First-principles data

Within r2SCAN, a Zn atom (bonded to 4 O; to 5 O without the defect; 3.28 Å from the defect) at an O vacancy holding two H (charge +2; as one H on metal and a hydroxyl; the missing O was bonded to 1 In, 1 Ga and 2 Zn; nearest metals Ga at 1.8 Å, Zn at 2.1 Å, In at 2.3 Å, Zn at 2.5 Å and Zn at 3.3 Å) in a-InGaZnO4 model prepared by cooling at 270 K/ps (remark: such values missed their lab check; a learned potential made the glass) is found to have a ⁶⁷Zn quadrupole coupling C_Q (eQV_zz/h) of 21.3 MHz and a quadrupole asymmetry parameter η of 0.41.